Simulation summary

compound  space group  theory  avg. Bader charge (Cu) [e]  avg. Bader charge (C) [e]  avg. Bader charge (O) [e]  avg. Bader charge (N) [e]  avg. Bader charge (H) [e]
C10H10CuN6O6  P-1  r²SCAN+rVV10  1.17  0.45  -0.55  -0.57  0.10